First-principles data

We ran HSE06 + spin-orbit coupling on electron transport in Sr<sub>3</sub>Al<sub>2</sub>Ge<sub>4</sub> (strontium aluminum germanide) [C2/m, no. 12] and found that its absolute Seebeck coefficient S(T = 600 K) at doping level N = 1e+18 cm⁻³ is -10 uV/K, its absolute Seebeck coefficient S(T = 600 K) at doping level N = 1e+19 cm⁻³ is -31 uV/K, its absolute Seebeck coefficient S(T = 600 K) at doping level N = 1e+20 cm⁻³ is -95 uV/K and its absolute Seebeck coefficient S(T = 600 K) at doping level N = 1e+21 cm⁻³ is -75 uV/K. When electrons in PbGe4O9 [C2] is calculated with r2SCAN + spin-orbit coupling, the absolute Seebeck coefficient S(T = 600 K) at doping level N = 1e+18 cm⁻³ is -726 uV/K, the absolute Seebeck coefficient S(T = 600 K) at doping level N = 1e+19 cm⁻³ is -528 uV/K, the absolute Seebeck coefficient S(T = 600 K) at doping level N = 1e+20 cm⁻³ is -330 uV/K and the absolute Seebeck coefficient S(T = 600 K) at doping level N = 1e+21 cm⁻³ is -140 uV/K. We ran HSE06 + spin-orbit coupling on holes in CuAuAl2Te4 [I-4] and found that its absolute Seebeck coefficient S(T = 600 K) at doping level N = 1e+18 cm⁻³ is 563 uV/K, its absolute Seebeck coefficient S(T = 600 K) at doping level N = 1e+19 cm⁻³ is 366 uV/K, its absolute Seebeck coefficient S(T = 600 K) at doping level N = 1e+20 cm⁻³ is 185 uV/K and its absolute Seebeck coefficient S(T = 600 K) at doping level N = 1e+21 cm⁻³ is 71 uV/K. We ran r2SCAN + spin-orbit coupling on electron transport in Ag<sub>6</sub>Mo<sub>2</sub>O<sub>7</sub>ClF<sub>3</sub> [P3m1, no. 156] and found that its absolute Seebeck coefficient S(T = 600 K) at doping level N = 1e+18 cm⁻³ is -565 uV/K, its absolute Seebeck coefficient S(T = 600 K) at doping level N = 1e+19 cm⁻³ is -368 uV/K, its absolute Seebeck coefficient S(T = 600 K) at doping level N = 1e+20 cm⁻³ is -181 uV/K and its absolute Seebeck coefficient S(T = 600 K) at doping level N = 1e+21 cm⁻³ is -42 uV/K.